K2Li4SbAs in Pmm2 / PBE0-1/3 / mixing energy relative to KLi2As and KLi2Sb in the Pmmn structure 7.756 meV per atom